Calculated properties

crystal & symmetry & system & theory & remark & result \\
\hline
Hg₇Se₂Te₅ & P1 & vanadium replacing Hg (site 5 of 7), 1-in-14 replacement & r2SCANh & doubtful: the moment doesn't fit the electron count, so bands are partly filled on this k-mesh & calculated HOMO-LUMO energy gap ΔE_HL 0.000 eV; net spin magnetization integrated over the cell 2.5 Bohr magnetons; largest local magnetic moment (spin contribution) 2.417 Bohr magnetons \\
Al₆P₂As₃Sb & P3m1 & Te replacing As (site 3 of 3), 1-in-12 replacement & HSE06 & - & calculated HOMO-LUMO energy gap ΔE_HL 0.000 eV \\